DFT results

At the GGA-PBEsol level, monoclinic TaNbW2 in P2/m, no. 10 shows a cell length a of 2.780 angstrom, a b of 4.531 angstrom, a lattice constant c of 5.309 angstrom and a conventional-cell β of 99.92 degrees.